Calculated properties

Crystal; Symmetry; System; Functional; Remark; Result
AlTa3; P4/mmm, #123; -; optB88-vdW; -; volume per atom 17.6 Å³/atom
FeMoB2; Pnma, #62; -; SevenNet-l3i5 (machine-learned potential); without LO-TO splitting; highest optical phonon frequency at Γ 789 cm⁻¹
GaAlCu6Sr4; Fmm2, #42; -; PET-OMAD-S (machine-learned potential); -; E_form -0.08 eV per atom
PdMn; P4/mmm, #123; +0.75% uniaxial strain along [001]; PBEsol; -; net magnetization 0.00 μB per atom
Zn3Pt4Mg; I4/mmm, #139; -1.2% biaxial strain in the (100) plane; SOGGA; -; "near-Fermi-level density of states (DOS, window half-width ≈ 0.2 eV) 0.218 states/eV per atom; energy difference ΔE with respect to the unstrained lattice 3.443 meV/atom; half-trace of the in-plane stress tensor (compression negative) -3.241 GPa"
Ge4SSe6Te; P3m1, #156; -; LDA; -; near-Fermi-level density of states (DOS, window half-width ≈ 0.4 eV) 0.372 states/eV per atom
ZrSi3C4; Amm2, #38; -; PBEsol; -; K0 187 GPa
CrWMn2Rh12; I4/mmm; -; r2SCAN; -; "unit cell dimension a 7.627 Å; unit-cell parameter c 7.609 Å; D_calc 11.86 g/cm3; nearest-neighbor distance averaged over all atoms 2.676 Å"
Pt4Ce3Ge2Si2; Immm, #71; at 6 GPa; MS-B86bl; -; theoretical band-gap energy 0.00 eV
Ag3Au8; C2/m, #12; +3% biaxial strain in the (001) plane; r2SCAN; doubtful: the k-mesh, or the interpolation on it, may be too coarse; near-Fermi-level density of states (DOS, window half-width ≈ 0.4 eV) 0.251 states/eV per atom
Al6NiCoPt2; Pm, #6; -; PBEsol; -; volume per atom 14.7 Å³/atom
Cu3Mg2Ba; P4/mmm, #123; -; PET-OMat-S (machine-learned potential); -; K0 45 GPa